compound & space group & case & method & remark & electron effective mass m* [m_0] \\
\hline
barium chromate & I41/a & P = 10 GPa & PBEsol & - & 3.31 \\
Cu2UP2O10 & C2/m & - & HSE06 & doubtful & 2.86 \\
Ga2HgCu2S5 & Cm & - & r2SCAN & - & 0.12 \\
LiHTe & Pmc21 & +2.25% biaxial strain in the (100) plane, other dimensions held & rev-vdW-DF2 & - & 0.44 \\